First-principles data

second transition state in the aqueous cleavage of the B-O bond of BF2-OSi(OH)3 (a cluster model of borosilicate glass) by acid hydrolysis with H3O⁺, 3 further explicit waters, etchant at 1 mol/L, associative path; at this point: H transfer | ωB97M-V/SMD//B3LYP-D4 | WBI of the B–O bond to the leaving group: 0.68 | intrinsic atomic orbital partial charge on the central boron atom: 1.05 e | IAO atomic charge on the departing O atom: -0.83 e
aqueous [B(OH)2F-OSiH3]⁻, starting structure, before any attack on the bond at the dash | ωB97M-V/SMD//B3LYP-D4 | WBI of the B–O bond to the leaving group: 0.75 | intrinsic atomic orbital partial charge on the central boron atom: 0.94 e | IAO atomic charge on the departing O atom: -0.94 e | HOMO energy: -10.067 eV | LUMO eigenvalue (state may have diffuse character): 0.826 eV
the second transition state in the aqueous cleavage of the B-O bond of B(OH)2-OSi(OH)3 (a cluster model of borosilicate glass) by H2F3⁻, 3 further explicit waters, etchant at 1 mol/L, associative path; at this point: H transfer | ωB97M-V/SMD//B3LYP-D4 | WBI of the B–O bond to the leaving group: 0.58 | intrinsic atomic orbital partial charge on the central boron atom: 0.95 e | IAO atomic charge on the departing O atom: -0.83 e
second intermediate in the aqueous cleavage of the B-O bond of B(OH)2-OSi(OH)3 (a cluster model of borosilicate glass) by water (helped by acetic acid), 3 further explicit waters, etchant at 1 mol/L, associative path; at this point: adduct | ωB97M-V/SMD//B3LYP-D4 | WBI of the B–O bond to the leaving group: 0.42 | intrinsic atomic orbital partial charge on the central boron atom: 0.90 e | IAO atomic charge on the departing O atom: -0.80 e